DFT results

We ran r2SCAN+rVV10 on Zn2GeTe4 (I-4, no. 82) and found that its modulus of elasticity in shear is 23 GPa and its Young modulus is 57 GPa. We ran r2SCAN meta-GGA on Li3Pu2Rh4 (P-3m1) and found that its modulus of elasticity in shear is 28 GPa and its Young modulus is 77 GPa. When CdHgMg2Se4 (I-42m, no. 121) is calculated with r2SCAN+rVV10, the modulus of elasticity in shear is 15 GPa and the Young modulus is 41 GPa. We ran r2SCAN+U+rVV10 on SrMg3Cr8F48 (P-1) and found that its modulus of elasticity in shear is 13 GPa and its Young modulus is 33 GPa. We ran r2SCAN meta-GGA on Zn2CaF6 (Pbcn, no. 60) and found that its modulus of elasticity in shear is 36 GPa and its Young modulus is 95 GPa. When TaLiN2 (R-3m, no. 166) is calculated with r2SCAN meta-GGA, the modulus of elasticity in shear is 104 GPa and the Young modulus is 253 GPa. We ran r2SCAN meta-GGA on CaSc35Sb18P18 (P3m1) and found that its modulus of elasticity in shear is 50 GPa and its Young modulus is 125 GPa. When W17O47 (P2/m, no. 10) is calculated with r2SCAN+U+rVV10, the modulus of elasticity in shear is 87 GPa and the Young modulus is 224 GPa. We ran r2SCAN meta-GGA on TlSbTe2 (R-3m) and found that its modulus of elasticity in shear is 20 GPa and its Young modulus is 50 GPa. We ran r2SCAN meta-GGA on WTa4 (I4/m, no. 87) and found that its modulus of elasticity in shear is 75 GPa and its Young modulus is 202 GPa. Experimentally, Ta0.8W0.2 (alloy, Im-3m) has a Young's modulus of 269 GPa (polycrystal, powder metallurgy, read from smoothed curve). When In5Mg3 (Cmmm, no. 65) is calculated with r2SCAN meta-GGA, the modulus of elasticity in shear is 13 GPa and the Young modulus is 35 GPa. We ran r2SCAN meta-GGA on MgHfO3 (R3c) and found that its modulus of elasticity in shear is 98 GPa and its Young modulus is 247 GPa. We ran r2SCAN meta-GGA on Ni3Co2 (R-3m, no. 166) and found that its modulus of elasticity in shear is 104 GPa and its Young modulus is 269 GPa. In experiments on Co0.4Ni0.6 (alloy, Fm-3m), the Young's modulus is 199.07 GPa (film, electrodeposited). When hexagonal InFeO3 (P63/mmc, no. 194) is calculated with r2SCAN+rVV10, the modulus of elasticity in shear is 74 GPa and the Young modulus is 196 GPa. We ran r2SCAN meta-GGA on Pd15ThY4 (P4/mmm, no. 123) and found that its modulus of elasticity in shear is 61 GPa and its Young modulus is 160 GPa. We ran r2SCAN+rVV10 on CuRh2Mg3 (Cmmm, no. 65) and found that its modulus of elasticity in shear is 62 GPa and its Young modulus is 158 GPa. We ran r2SCAN+rVV10 on perovskite CaZrS3 (Pnma) and found that its modulus of elasticity in shear is 42 GPa and its Young modulus is 106 GPa. We ran r2SCAN+rVV10 on Y4Sb3Se (Cmmm, no. 65) and found that its modulus of elasticity in shear is 44 GPa and its Young modulus is 109 GPa. When Ni2ZrY (P21/m, no. 11) is calculated with r2SCAN meta-GGA, the modulus of elasticity in shear is 30 GPa and the Young modulus is 83 GPa. We ran r2SCAN meta-GGA on Ni2MgO4 (I41/amd, no. 141) and found that its modulus of elasticity in shear is 63 GPa and its Young modulus is 170 GPa. We ran r2SCAN+rVV10 on MgHfBr6 (P-31c) and found that its modulus of elasticity in shear is 10 GPa and its Young modulus is 25 GPa. When Ga2InN3 (P63mc, no. 186) is calculated with r2SCAN meta-GGA, the modulus of elasticity in shear is 85 GPa and the Young modulus is 218 GPa. We ran GGA-PBEsol on Cr3C (Pnma) and found that its modulus of elasticity in shear is 158 GPa and its Young modulus is 405 GPa. We ran r2SCAN+U on FeCd7Cu16O32 (I-4, no. 82) and found that its modulus of elasticity in shear is 57 GPa and its Young modulus is 152 GPa.